Q: What does DFT-PBEsol give for trigonal Sn5SiGe6 [P31m, No. 157] (sheared by +4.5% between the [1-100] and [11-20] axes)?
A: The energy relative to the unstrained cell is 5.872 meV/atom and the shear stress is 1.495 GPa.

Task: estimate the rigid-ion Morse (force field) result for orthorhombic ordered Sn0.5Si0.5O2 [Cmmm, No. 65] (biaxial ε_∥ = +1%, (010) plane).
Answer: energy relative to the unstrained cell 4.224 meV/atom and mean in-plane stress, positive in tension 6.570 GPa

Q: What does PET-MAD-S 1.6 (machine-learned potential) give for tetragonal RuNiAl2 [P4/mmm, No. 123] (biaxial ε_∥ = +1%, (110) plane)?
A: The energy relative to the unstrained cell is 2.992 meV/atom and the mean in-plane stress, positive in tension is 3.716 GPa.

Task: estimate the DFT (r2SCAN) result for tetragonal Tl2CdGeTe4 [I-42m, No. 121] (uniaxial strain ε = +2% along [001]).
Answer: energy relative to the unstrained cell 1.809 meV/atom and uniaxial stress, positive in tension 0.949 GPa

Task: estimate the DFT-PBE result for InGaN2 [R3m] (-3.6% biaxial strain in the (0001) plane).
Answer: energy relative to the unstrained cell 35.46 meV/atom and mean in-plane stress, positive in tension -11.85 GPa

Q: What does PET-OMAD-S (machine-learned potential) give for rhombohedral LaScBiAlO6 [R3, No. 146] (uniaxial strain ε = -2.4% along [1-100])?
A: The energy relative to the unstrained cell is 3.181 meV/atom and the uniaxial stress, positive in tension is -3.464 GPa.

Q: What does PET-OMat-S (machine-learned potential) give for orthorhombic FeCoPtNi [Pmmm, No. 47] (biaxial ε_∥ = +0.8%, (010) plane)?
A: The energy relative to the unstrained cell is 1.076 meV/atom and the mean in-plane stress, positive in tension is 1.710 GPa.

Q: What does MACE-MPA-0 (machine-learned potential) give for monoclinic CoNi2Cu [P2/m, No. 10] (uniaxial strain ε = -1.6% along [010])?
A: The energy relative to the unstrained cell is 2.408 meV/atom and the uniaxial stress, positive in tension is -4.439 GPa.

Q: What does PET-OMat-S (machine-learned potential) give for rhombohedral Ni2HfTiO6 [R3, No. 146] (+1.6% (0001) biaxial strain, out-of-plane dimension fixed)?
A: The energy relative to the unstrained cell is 7.574 meV/atom and the mean in-plane stress, positive in tension is 6.732 GPa.

Q: What does GFN1-xTB (tight binding) give for rutile TiO2 [P42/mnm] (+2% uniaxial strain along [001])?
A: The energy relative to the unstrained cell is 2.731 meV/atom and the uniaxial stress, positive in tension is 4.612 GPa.

Task: estimate the DFT-PBEsol result for orthorhombic WTiO4 [Cmmm, No. 65] (biaxial ε_∥ = -1%, (010) plane) (remark: doubtful: it includes the strain energy of another functional's geometry).
Answer: energy relative to the unstrained cell -2.454 meV/atom

Q: What does Tersoff (force field) give for rhombohedral ordered Ge0.2Si0.8 [R3m, No. 160] (sheared by +3.38% between the [11-20] and [1-100] axes)?
A: The energy relative to the unstrained cell is 4.274 meV/atom and the shear stress is 1.966 GPa.

Q: What does DFT-PBEsol give for orthorhombic Ge3Si11 [Imm2, No. 44] (uniaxial strain ε = -1.5% along [100])?
A: The energy relative to the unstrained cell is 2.309 meV/atom and the uniaxial stress, positive in tension is -2.379 GPa.

Q: What does SevenNet-0 (machine-learned potential) give for orthorhombic CuSeO4 [Cmcm, No. 63] (uniaxial strain ε = -1.5% along [100])?
A: The energy relative to the unstrained cell is 0.895 meV/atom and the uniaxial stress, positive in tension is -1.522 GPa.

Task: estimate the PET-OMAD-S (machine-learned potential) result for orthorhombic InPO4 [Pnma, No. 62] (ε = +2.4% along [010], all other strain components zero).
Answer: energy relative to the unstrained cell 3.474 meV/atom and uniaxial stress, positive in tension 3.598 GPa

Task: estimate the CHGNet 0.3.0+D3(BJ) (machine-learned potential) result for ceria (CeO2) (biaxial ε_∥ = +0.5%, (111) plane).
Answer: energy relative to the unstrained cell 0.345 meV/atom and mean in-plane stress, positive in tension 0.898 GPa